Compound, Space group, System, Functional, Volume [Å³/atom]
Ti2Mo2S5Te3, P3m1, +2.25% uniaxial strain along [1-100], HSE06+D3(BJ), 19.8